compound, space group, system, method, resistivity from phonons at 300 K (in the basal plane) [μΩ cm], resistivity from phonons at 300 K (along c) [μΩ cm], electron-phonon coupling constant λ, electrons' mean free path at 300 K [nm]
TaRh2Ru, P4/mmm, on the lattice of TaRh2Ni, DFT (r2SCAN), 10.09, 8.662, 0.382, 9.294
hexagonal Ti4C2SiSn, "P-6m2, hexagonal", -, DFT (r2SCAN), 17.11, 39.59, 0.357, 7.719
PtCd, P4/nmm, -, DFT-PBEsol, 7.047, 11.14, 0.257, 12.99
hexagonal Ti6InSn, "P-6m2, hexagonal", -, DFT (r2SCAN), 134.0, 58.54, 0.413, 2.721